DFT results

We ran SCAN on KSe₂Y in P3̄m1 (remark: doubtful: it includes the strain energy of another functional's geometry) and found that its formation energy is -2.00 eV/atom.
When BaThF6 in Fm-3m is calculated with DFT-HSE06, the formation energy is -4.18 eV/atom.
When MoS₆Se₂Sn₃ in C2/m is calculated with DFT-PBEsol, the formation energy is -0.39 eV/atom.
We ran DFT-PBEsol on Al₂HfPbSe₆ in R3̄ and found that its formation energy is -0.87 eV/atom.